Calculated properties

Q: What does r2SCAN-D4//ωB97X-D3(BJ) give for gaseous MoCl(PMe3)2 (name: chlorobis(trimethylphosphine)molybdenum)?
A: The quartet-to-sextet electronic energy change is 0.23 eV and the doublet-state electronic energy with respect to the quartet state is 0.46 eV.

Q: What does transition-state theory on optB88-vdW//r2SCAN+rVV10 give for the reaction Hf(NMe2)4 → Hf(NMe2)3* + NMe2* (Hf(NMe2)4 = tetrakis(dimethylamido)hafnium) at a full inhibitor layer of butanoic acid (bound by nPrCOOH → C4H7O2* + ½ H2; 6.3 per nm²), less one molecule per cell, on bare Ru(0001) surface (1.57 nm² periodic slab, gas held at 10 Pa) (remark: not checked against measurements; from a constrained structure, not a true saddle; with estimated vibrations)?
A: The log10 of the rate constant from the adsorbed state in s⁻¹ at 250 °C is -36.2.

Task: estimate the HISS result for fluorine incorporated in place of oxygen in the amorphous InGaZnO4 network (remark: a learned potential made the glass; not checked against measurements; some sites trap no further electrons; some of its traps are shallow in r2SCAN, and may ionise in a larger cell).
Answer: site-to-site variation (standard deviation) of the +1/-1 defect level 0.42 eV

Task: estimate the r2SCAN on HSE06 geometries result for interstitial Ti in 4H-SiC (P63mc) (4H polytype, charge +3, spin 1/2, about Cs symmetry, nucleus: Ti with 6 C at 1.96 to 2.42 Å and 6 Si at 2.23 to 2.54 Å, part of the defect and with the most spin) (remark: a mean over unlike nuclei or directions).
Answer: local spin population from Voronoi analysis 0.598 electrons

Q: What does r2SCAN+rVV10 give for one Au atom on free-standing graphene with a single C vacancy (where it lands)?
A: The atoms-in-molecules (AIM) charge on Au is 0.26 e, the Hirshfeld spin moment of Au is 0.39 μ_B, the total spin magnetic moment is 1 μ_B and the minimum Au–C separation is 2.03 Å.

Task: estimate the harmonic transition-state theory on optB88-vdW//rev-vdW-DF2 result for the reaction OH* → H* + O* on N-terminated ε-TaN(10-11) (remark: the same calculation in rev-vdW-DF2 missed its lab check on barriers).
Answer: log10 kf(200 °C) in s⁻¹ 6.9, log10 kf(300 °C) in s⁻¹ 7.9, log10 kf(400 °C) in s⁻¹ 8.7 and lg(k_rev/s⁻¹) at 300 °C, site-normalised, unit coverages -2.7

Q: What does ωB97X-D3(BJ) give for gaseous Ti(SMe)4⁻ (doublet, anion of: tetrakis(methanethiolato)titanium)?
A: The shortest distance from the central titanium atom to a ligand sulfur atom is 2.340 Å, the longest center-to-ligand Ti–S distance is 2.362 Å, the S-Ti-S bond angle (min.) is 107 deg and the largest S–Ti–S bond angle is 113 deg.

Q: What does LAK give for Ga3 Hf2 (Fdd2, no. 43) (DFT-r2SCAN optimised structure, c0 < a0 < b0)?
A: The average Fermi velocity is 4.98 ×10⁵ m/s.

Q: What does PBEsol on r2SCAN geometries give for one impact of a neutral 25 eV H atom on fluorinated monoclinic HfO2(-111), with 18.3 F per nm² (incident along the normal, aimed at a point 0.1 Å from the highest Hf atom, on a line that passes 0.54 Å from F 1.8 Å above the top and 0.10 Å from Hf at the top, slab at 0 K, at the moment of the greatest force on the projectile) (remark: not checked against measurements; one trajectory, not a mean)?
A: The potential energy relative to the slab at rest and the projectile at infinity is 11.54 eV.

Task: estimate the HSE06 (partly with r2SCAN force constants) + T-matrix and Boltzmann transport result for a substitutional Na impurity at the Ga site (Na_Ga) in corundum-type Ga2O3 (charge state -2, free-carrier scattering neglected, directionally averaged) (remark: the same calculation in r2SCAN missed its lab check on dopants that give free carriers; the defect's scattering is probably a little low).
Answer: number density of defects degrading the 300 K lattice thermal conductivity by 10% 1.6e+20 cm⁻³

Q: What does r²SCAN give for an O vacancy near the interface of SiO2 on Si3N4 (0.4 Å into the amorphous SiO2 from interface 1, at a site bonded to 2 Si, Fermi level at the VBM of amorphous Si3N4, against O2 molecules) (remark: one site in one model; the carrier is trapped on other atoms nearby; not checked against measurements)?
A: The formation energy, charge state -1 is 7.88 eV and the formation energy, charge state -2 is 11.06 eV.

Task: estimate the r2SCAN on HSE06 geometries result for a substitutional Cu impurity at the Hf site (Cu_Hf) in Hf1 O4 Zr1 (Pc, no. 7) (polar orthorhombic phase, Hf and Zr in alternate (001) planes, charge 0, spin 3/2, about C1 symmetry, nucleus: O with 1 Cu at 2.01 Å, 1 Hf at 2.04 Å and 1 Zr at 2.16 Å, 2.01 Å from the atom with the most spin) (remark: a lower, rearranged state exists).
Answer: nuclear quadrupole coupling constant of ¹⁷O -4.02 MHz and local spin population from Voronoi analysis 0.219 electrons

Task: estimate the r2SCAN+rVV10//rev-vdW-DF2 result for SiClOC(CH3)(CHC(CH3)(O))* on mixed Co/Si-terminated CoSi(100) (remark: the same calculation in rev-vdW-DF2 missed its lab check; the slab's lower magnetic state isn't used).
Answer: E_form relative to CH4, H2O, SiH4, HCl and H2 gases 2.12 eV

Task: estimate the HSE result for interstitial W (W_i) in zinc-blende ZnSe (F-43m, no. 216) (Δμi = 0 for all elements, relative to the elemental phases) (remark: a lower state may be missing; a hybrid suits this metal reservoir poorly; not checked against measurements).
Answer: ΔHf (EF = E_VBM + Eg/2) 5.19 eV, favoured charge state with the Fermi energy at the middle of the band gap 2 e, defect formation energy at the valence band maximum (q = +3) 1.96 eV, defect formation energy at the valence band maximum (q = +2) 2.77 eV, defect formation energy at the valence band maximum (q = +1) 4.32 eV and defect formation energy at the valence band maximum (q = 0) 6.60 eV

Q: What does ωB97X-D3(BJ) give for the activated complex through which HI oxidatively adds to RhCl(CO) in the gas phase to yield RhHClI(CO) (S = 0 pathway)?
A: The distance between the I and H atoms of the bond being broken is 1.65 Å, the MBO(I–H) for the breaking bond is 0.85, the r(Rh–I) for the bond being formed is 2.57 Å, the Mayer bond order of the forming Rh-I bond is 0.76, the r(Rh–H) for the bond being formed is 2.27 Å and the Mayer bond order of the forming Rh-H bond is 0.12.

Q: What does HSE06 + Boltzmann transport with a constant mean free path give for Co1 Nb4 P1 (P4/mcc, no. 124) (structure optimized with r2SCAN) (remark: not checked against measurements)?
A: The [ρ(B) − ρ(0)]/ρ(0) (orbital, B ⊥ J, mean of three axes, Bλ = 100 T nm) is 5.5 %, the [ρ(B) − ρ(0)]/ρ(0) (orbital, B ⊥ J, mean of three axes, Bλ = 1000 T nm) is 130 %, the longitudinal orbital magnetoresistance Δρ/ρ at Bℓ = 100 T nm, averaged over three axes is 2.3 % and the longitudinal orbital magnetoresistance Δρ/ρ at Bℓ = 1000 T nm, averaged over three axes is 26 %.

Task: estimate the transition-state theory with Eckart tunneling on ωB97M-V//ωB97X-D3(BJ) result for the O-atom transfer MoO2I2(g) + CO(g) → MoOI2(g) + CO2(g) (remark: this method missed its lab check on rates; needs a change of spin, so may be far slower).
Answer: base-10 logarithm of the bimolecular rate constant in cm³ molecule⁻¹ s⁻¹ for the singlet path at 100 °C in the high-pressure limit -31.8, base-10 logarithm of the bimolecular rate constant in cm³ molecule⁻¹ s⁻¹ for the singlet path at 200 °C in the high-pressure limit -27.9, base-10 logarithm of the bimolecular rate constant in cm³ molecule⁻¹ s⁻¹ for the singlet path at 300 °C in the high-pressure limit -25.4 and base-10 logarithm of the bimolecular rate constant in cm³ molecule⁻¹ s⁻¹ for the singlet path at 400 °C in the high-pressure limit -23.6

Task: estimate the LAK on r2SCAN geometries result for an In atom (with a share of the trapped electrons; neighbours O at 2.22, 2.25, 2.28 and 2.35 Å; nearest metal In at 3.03 Å; 1.52 Å from the defect) at an O vacancy (charge 0; the missing O was bonded to 2 In and 1 Ga; nearest metals In at 1.5 Å, In at 1.6 Å, Ga at 2.9 Å, Ga at 3.1 Å and In at 3.4 Å) in amorphous phase of In-Ga-Zn-O with 3:1:2 cation stoichiometry (remark: such values missed their lab check, which had only other elements; a learned potential made the glass; it may ionize in a larger cell; includes a lasting rearrangement of the glass).
Answer: ¹¹⁵In quadrupolar coupling constant C_Q -221 MHz and electric field gradient asymmetry parameter 0.52

Task: estimate the scalar-relativistic PBE0 result for an isolated neutral Mn–Ba atom pair (lowest potential curve found, separated-atom asymptote set to zero) (remark: not checked against measurements).
Answer: pair interaction energy at an interatomic distance of 1.3 Å 40.38 eV, pair interaction energy at an interatomic distance of 1.4 Å 26.14 eV, pair interaction energy at an interatomic distance of 1.5 Å 17.01 eV, pair interaction energy at an interatomic distance of 1.6 Å 11.21 eV, pair interaction energy at an interatomic distance of 1.8 Å 4.662 eV and pair interaction energy at an interatomic distance of 2 Å 2.143 eV

Task: estimate the LDA result for rutile TiO2 with 1 Mg_Ti and 1 V_O per 8-f.u. cell (most stable configuration found, (101)-oriented film pseudomorphic on IrO2, P1 symmetry, axes of the ideal rutile cell) (remark: the same calculation in PBEsol on the r2SCAN+rVV10 structure missed its lab check; for one orientation of the dopants).
Answer: ε∞,aa 6.28, high-frequency dielectric constant along b 6.08 and optical-frequency dielectric constant for E ∥ c 6.93

Q: What does r²SCAN give for a Zn atom (bonded to 4 O; 3.89 Å from the defect) at an O vacancy (charge 0; the missing O was bonded to 4 In; nearest metals In at 1.5 Å, In at 2.1 Å, In at 2.2 Å, In at 2.6 Å and Zn at 3.7 Å) in amorphous phase of In-Ga-Zn-O with 5:1:6 cation stoichiometry (remark: not checked against measurements; a learned potential made the glass; with the core hole its sign may differ)?
A: The initial-state ΔBE(Zn 1s) vs. the Zn mean in the defect-free film is 0.07 eV and the initial-state chemical shift of the Zn 1s XPS binding energy from the same atom's defect-free value is 0.15 eV.

Task: estimate the RPBE//rev-vdW-DF2 result for NH on W(110) (in-plane cell area 1.14 nm²).
Answer: average formation energy per adsorbate at a coverage of 0.9 nm⁻², relative to gas-phase NH3 and H2 -1.11 eV, average formation energy per adsorbate at a coverage of 3.5 nm⁻², relative to gas-phase NH3 and H2 -1.10 eV, average formation energy per adsorbate at a coverage of 5.3 nm⁻², relative to gas-phase NH3 and H2 -1.08 eV, average formation energy per adsorbate at a coverage of 7.0 nm⁻², relative to gas-phase NH3 and H2 -1.00 eV, average formation energy per adsorbate at a coverage of 8.8 nm⁻², relative to gas-phase NH3 and H2 -0.97 eV and average formation energy per adsorbate at a coverage of 10.5 nm⁻², relative to gas-phase NH3 and H2 -0.88 eV

Task: estimate the r²SCAN result for GaN (hexagonal, P63mc) with 6.25% Si occupancy on the N site (2.7×10²¹ cm⁻³) (periodically repeated neutral dopants, lattice constants fixed at the undoped r2SCAN values, no SOC) (remark: not checked against measurements; the valence band edge is ill-defined).
Answer: calculated mean energy of the second-lowest majority-spin impurity band in the gap (above the valence band edge) 1.21 eV, calculated bottom of the second-lowest majority-spin impurity band in the gap (above the valence band edge) 0.64 eV, calculated top of the second-lowest majority-spin impurity band in the gap (above the valence band edge) 1.76 eV, filling of the second-lowest majority-spin impurity band in the gap 80 %, share on Si of the second-lowest majority-spin impurity band in the gap 25 % and weight of the second-lowest majority-spin in-gap impurity band on the atoms neighboring Si 32 %

Task: estimate the r2SCAN-D4//ωB97X-D3(BJ) result for the gas-phase dissociative electron attachment e⁻ + (SiMeCl2)2 → CH3SiCl2SiCl2 + CH3⁻ (parent molecule: 1,1,2,2-tetrachloro-1,2-dimethyldisilane) (remark: not checked against measurements).
Answer: thermochemical threshold at 0 K 3.64 eV

Q: What does ωB97X-D3(BJ) give for gaseous SnMe3(SMe)⁻ (doublet, anion of: (methanethiolato)trimethyltin) (remark: the ion is at best metastable)?
A: The maximum C–Sn–S valence angle is 164 deg.

Task: estimate the PBE0-D3(BJ)//ωB97X-D3(BJ) result for gaseous FeOCl (name: chlorooxoiron) (remark: not checked against measurements; the double hybrid and the other functionals disagree; a ground state's spin is unsure).
Answer: adiabatic ionization potential 10.37 eV

Q: What does DD-PBE0 give for an interstitial O2 in amorphous InGaZnO_x (In:Ga:Zn = 2:1:3) (cavity-adjacent position occupied in the 0 charge state by spin-triplet O2, with a 2.19 Å Zn–O bond and the second O uncoordinated by metal) (remark: a learned potential made the glass; not checked against measurements, and a related check on crystals missed; one site in one model)?
A: The (0/-2) defect level below the bottom of the conduction band is 1.06 eV, the (0/-1) defect level below the bottom of the conduction band is 1.28 eV and the (-1/-2) defect level below the bottom of the conduction band is 0.83 eV.

Task: estimate the HSE06 on r2SCAN geometries result for P replacing N at an edge-type threading dislocation with an a-type Burgers vector in Ga1 N1 (P63mc, no. 186) (Burgers vector 1/3⟨11-20⟩, line along [0001], glide plane (1-100), core structure: 5/7 ring, one defect per 10.4 Å of line) (remark: the same calculation in r2SCAN missed its lab check in Si).
Answer: Eb to the dislocation, attraction positive, EF − E_VBM = 51% of Eg, q = +1 at the core and 0 in the bulk 2.92 eV, binding energy to the dislocation in charge state +1 (positive = attractive) 4.51 eV and binding energy to the dislocation in charge state 0 (positive = attractive) 2.77 eV

Task: estimate the r2SCAN-D4//ωB97X-D3(BJ) result for an intermediate of the gas-phase ligand exchange Rh(Me-amd)(CO)2 + BH3 → RhH(CO)2 + BH2N(C(CH3)(NCH3))(CH3) (singlet, with both the old and the new bonds; Me-amd: N,N'-dimethylacetamidinate) (remark: not checked against measurements).
Answer: enthalpy relative to the separated reactants at 298 K -233.5 kJ mol⁻¹

Q: What does ωB97M-V//ωB97X-D3(BJ) give for the gas-phase dissociation HfOF⁻ → HfO + F⁻ (remark: not checked against measurements)?
A: The ΔE_diss(0 K) is 4.29 eV.

Q: What does r2SCAN-D4//ωB97X-D3(BJ) give for the product complex of the gas-phase abstraction RuCl4 + SiCl3 → RuCl3 + SiCl4 (doublet) (remark: not checked against measurements; a ground state's spin is unsure)?
A: The enthalpy relative to the separated reactants at 298 K is -164.8 kJ mol⁻¹.

Q: What does LAK on r2SCAN geometries give for an O atom (bonded to 3 In; 2.90 Å from the defect) at an O vacancy (charge 0; the missing O was bonded to 2 In, 1 Ga and 1 Zn; nearest metals In at 1.4 Å, Ga at 1.7 Å, Zn at 2.5 Å, In at 2.5 Å and In at 3.7 Å) in amorphous phase of In-Ga-Zn-O with 3:1:1 cation stoichiometry (remark: such values missed their lab check; a learned potential made the glass)?
A: The nuclear quadrupole coupling constant C_Q of ¹⁷O is 4.89 MHz.